{"formula": "melt-quenched amorphous InGaZnO4 (quench rate 3 K/ps)", "case": "O atom (bonded to 1 In, 1 Ga and 1 Zn; 2.69 Å from the defect) at an O vacancy (charge 0; the missing O was bonded to 1 Ga and 2 Zn; nearest metals Ga at 1.4 Å, Zn at 1.8 Å, Zn at 1.9 Å, Ga at 2.9 Å and Ga at 3.0 Å)", "xc": "LAK on r2SCAN geometries", "remark": "such values missed their lab check; a learned potential made the glass", "oxygen-17 quadrupolar coupling C_Q [MHz]": 4.77}